Simulation summary

## Cl_O defect in amorphous InGaZnO4, O site, original bond lengths 1.83 Å (Ga), 1.93 Å (Zn), 1.96 Å (Zn)
HSE06 (relaxed in HSE06) results
remark: a learned potential made the glass; not checked against measurements; one site in one model
reaction energy of filling the O vacancy (negative if favourable) (from ½Cl2, charge 0 when empty and +1 when filled, Fermi level at the conduction band minimum): -2.35 eV
reaction energy of filling the O vacancy (negative if favourable) (from ½Cl2, charge +2 when empty and +1 when filled, Fermi level at the conduction band minimum): -1.84 eV